First-principles data

[r²SCAN0] H2MgO4Si [Pm]: calculated direct band gap = 8.51 eV, calculated density = 3.46 g/cm³, energy relative to competing phases = 145 meV per atom; vs lab value: H2MgO4Si (phase H, Pnnm): density = 3.47 g/cm³
[r2SCAN] Ac2AlCoO6 [Fm-3m]: calculated direct band gap = 1.53 eV
[HSE06] scheelite-type NaO4Re: calculated direct band gap = 4.98 eV
[HSE06] PbAlB2O5F [Pmn21]: calculated direct band gap = 4.71 eV
[r2SCAN] CeCs2F6 [Fm-3m]: calculated direct band gap = 3.65 eV
[HSE06] K2TeBr4 [P4/mmm]: calculated direct band gap = 1.88 eV
[r²SCAN+rVV10] perovskite O3TiY [Pnma]: calculated direct band gap = 0.28 eV; vs lab value: band gap = 1.0 eV (orthorhombic perovskite, Mott gap)
[HSE06] Na4NiP4Pt [C2/m]: calculated direct band gap = 0.78 eV
[HSE06] BaO3Se [P21/m]: calculated direct band gap = 5.36 eV, calculated density = 4.96 g/cm³, energy relative to competing phases = -130 meV per atom
[r2SCAN] Mn2NaO4 [C2/c]: calculated direct band gap = 0.71 eV
[HSEsol] Br6FrGeTl [F-43m]: calculated direct band gap = 1.83 eV, bandgap calculated with spin–orbit coupling (SOC) = 1.73 eV, calculated density = 5.61 g/cm³, energy relative to competing phases = 36 meV per atom
[HSE06] CdInGaS4 [R3m]: calculated direct band gap = 1.39 eV; vs lab value: CdInGaS4 (phase not stated): smallest direct gap = 2.85 eV (single crystal, 77 K, optical absorption edge)
[r²SCAN+rVV10] Cl5CsK4 [P4/nmm]: calculated direct band gap = 5.56 eV
[HSE06] AsSbSr2 [P31m]: calculated direct band gap = 1.21 eV
[HSE06] Al2CaTe4 [I422]: calculated direct band gap = 2.17 eV
[r²SCAN+rVV10] Cr3Cs3Te4 [P63/m]: calculated direct band gap = 0.32 eV
[HSE06] BaF6Hf [Pmma]: calculated direct band gap = 8.43 eV
[HSE06] tetragonal BiBrO: calculated direct band gap = 3.29 eV; vs lab value: smallest direct gap = 3.0 eV (293 K, optical absorption)
[HSE06] Ca2PbI6 [P-3m1]: calculated direct band gap = 3.34 eV
[HSE06] BiF5Tl2 [P21/m]: calculated direct band gap = 4.49 eV
[r²SCANh] LuO6SbSr2 [I4/m]: calculated direct band gap = 5.60 eV, calculated density = 6.91 g/cm³; vs lab value: LuO6SbSr2 (cubic, Fm-3m): density = 6.9 g/cm³
[r2SCAN] monoclinic O6WY2: calculated direct band gap = 3.80 eV
[HSE06] HfO4Sn [Pnc2]: calculated direct band gap = 4.84 eV, calculated density = 8.30 g/cm³, energy relative to competing phases = 35 meV per atom
[HSE06] CCl2W2 [R-3m]: calculated direct band gap = 1.12 eV